DFT results

Crystal, Method, Remark, Result
amorphous Si51Ba35B14 oxide, r²SCAN with HSE06's shift, a learned potential made the glass, theoretical Tauc gap 6.13 eV; refractive index at 633 nm 1.624
melt-quenched amorphous GaGeTe (atomic ratio Ga:Ge:Te = 30:14:56), r²SCAN+rVV10, a learned potential made the glass, density 5.394 g/cm³; Young's modulus 30.2 GPa; mean coordination 3.16; mean bond length 2.676 Å; formation energy -0.191 eV/atom
melt-quenched amorphous In₁₆.₇Ga₁₅.₉Zn₉.₂O₅₈.₂, DFT (r2SCAN), a learned potential made the glass, static dielectric constant 13.6
a-CoAlWZr (atomic ratio Co:Al:W:Zr = 56:19:14:11), DFT (r2SCAN), a learned potential made the glass, density 9.234 g/cm³; mean coordination 12.4; mean bond length 2.664 Å; formation energy -0.0319 eV/atom